First-principles data

r²SCAN gives NbSiAs (P4/nmm) (partner: Cu(001), face: (0 0 1)) a work of adhesion to Cu(001) by r2SCAN of 2.30 J/m², a wetting ratio with Cu(001) by r2SCAN of 0.66 and an energy of the interface with Cu(001) by r2SCAN of 0.37 J/m².